Simulation summary

the RPA on two polymorphs (on r2SCAN's orbitals) predicts that rhombohedral Sb2Se3 (space group R-3m) has an energy above the other structure by the RPA of 21 meV per atom.

the RPA on two polymorphs (on r2SCAN's orbitals) gives C54 TiSi2 (space group Fddd) an energy above the other structure by the RPA of 5 meV per atom.

the RPA on two polymorphs (on r2SCAN's orbitals) gives anti-CdI2-type Ti2O (space group P-3m1) an energy above the other structure by the RPA of -5 meV per atom.

the RPA on two polymorphs (on r2SCAN's orbitals) gives rock-salt BaO an energy above the other structure by the RPA of -28 meV per atom.

the RPA on two polymorphs (on r2SCAN's orbitals) gives cubic GaZrPd2 (space group Fm-3m) an energy above the other structure by the RPA of 14 meV per atom.

the RPA on two polymorphs (on r2SCAN's orbitals) gives orthorhombic Y2CaO4 (space group Pnma) an energy above the other structure by the RPA of -4 meV per atom.